DFT results

transition-state theory on r2SCAN+rVV10 (no better than guessing on published processes) predicts that the initial uptake of tricarbonyl(2,3-dimethylbutadiene)ruthenium with no inhibitor on Si0.5Ge0.5(100)-(2×1), with one H on each dimer atom versus methylated amorphous SiO2 (a model of SiOCH), with 2.8 Si-CH3 and 1.4 OH per nm² (partial pressure of the precursor: 10 Pa) (remark: this method missed its lab check on sticking probabilities; first steps on ideal surfaces, not a film's selectivity; one patch of a glass that a learned potential made; the slab may have a lower form; this approach missed its lab check on selectivity; uptake on H-terminated SiGe may be too low; uptake on SiOCH may be too low) has a log10 of the uptake rate on H-terminated SiGe over that on SiOCH (150 °C) of -2.8.